At the ωB97M-V without VV10//ωB97X-D3(BJ) level, gaseous ZrClBr (name: bromochlorozirconium) shows a net dipole moment of 1.69 D.

At the scalar-relativistic r2SCAN level, a single gas-phase pair of neutral P and Sr atoms (most stable electronic state found, plus sign indicates excess positive charge on the Sr side) shows a dipole moment at a separation of 1.1 Å of 3.13 D, a dipole moment at a separation of 1.2 Å of 1.11 D, a dipole moment at a separation of 1.3 Å of 1.39 D, a dipole moment at a separation of 1.4 Å of 1.43 D, a dipole moment at a separation of 1.5 Å of 1.02 D and a dipole moment at a separation of 1.6 Å of 0.24 D.

At the ωB97M-V without VV10//ωB97X-D3(BJ) level, gaseous ZrCl4(NH3) (name: amminetetrachlorozirconium) shows a net dipole moment of 5.35 D.

At the scalar-relativistic r2SCAN level, a single gas-phase pair of neutral N and Si atoms (most stable electronic state found, plus sign indicates excess positive charge on the Si side) shows a dipole moment at a separation of 0.9 Å of 0.73 D, a dipole moment at a separation of 1 Å of 0.93 D, a dipole moment at a separation of 1.1 Å of 1.24 D, a dipole moment at a separation of 1.2 Å of 1.60 D, a dipole moment at a separation of 1.3 Å of 1.95 D and a dipole moment at a separation of 1.4 Å of 2.26 D.

According to scalar-relativistic r2SCAN, a single gas-phase pair of neutral Be and Re atoms (most stable electronic state found, plus sign indicates excess positive charge on the Re side) has a dipole moment at a separation of 0.45 Å of 1.56 D, a dipole moment at a separation of 0.5 Å of 1.75 D, a dipole moment at a separation of 0.6 Å of 2.19 D, a dipole moment at a separation of 0.7 Å of 2.52 D, a dipole moment at a separation of 0.8 Å of 2.67 D and a dipole moment at a separation of 0.9 Å of 2.67 D.

At the scalar-relativistic r2SCAN level, a single gas-phase pair of neutral H and Mn atoms (most stable electronic state found, plus sign indicates excess positive charge on the Mn side) shows a dipole moment at a separation of 0.6 Å of 1.29 D, a dipole moment at a separation of 0.7 Å of 1.36 D, a dipole moment at a separation of 0.8 Å of 1.38 D, a dipole moment at a separation of 0.9 Å of 1.37 D, a dipole moment at a separation of 1 Å of 1.33 D and a dipole moment at a separation of 1.1 Å of 1.29 D.

At the ωB97M-V without VV10//ωB97X-D3(BJ) level, gaseous SnMe2F2 (name: difluorodimethyltin) shows a net dipole moment of 4.31 D.

At the ωB97M-V without VV10//ωB97X-D3(BJ) level, gaseous W(CO)4(NH3) (name: amminetetracarbonyltungsten) shows a net dipole moment of 8.67 D.